{"formula": "ZnO (P63mc) with Mn on 1.39% of the Zn sites (5.9×10²⁰ cm⁻³)", "case": "periodic array of neutral dopants, at the undoped r2SCAN lattice, no spin-orbit coupling", "xc": "LAK on r²SCAN geometries", "remark": "not checked against measurements", "fraction of the conduction band edge state on manganese [%]": 0.7, "energy of the minority-spin conduction band edge relative to the majority-spin edge [eV]": 0.017}